Calculated properties

formula  symmetry  method  quadrupole coupling size (Ni) [MHz]  highest NQR line (Ni) [MHz]  field gradient Vzz (Sb) [×10²¹ V/m²]  field gradient's asymmetry (Sb)  quadrupole coupling size (Sb) [MHz]  highest NQR line (Sb) [MHz]
Bi2NiSbO8  Cmmm  r2SCAN+U  23.9  12.2  -7.74  0.35  102  29.8